Calculated properties

Crystal & System & Theory & Remark & E$_{seg}$ at the most stable site (reference: most stable site in bulk Ir, negative = bound) [eV] \\
\hline
Cl at the Σ11 (113)[1$\bar{1}$0] symmetric tilt grain boundary in fcc Ir & GB solute coverage = 1.17 atoms nm⁻² & GGA-PBEsol & the same calculation in r2SCAN missed its lab check & -1.13 \\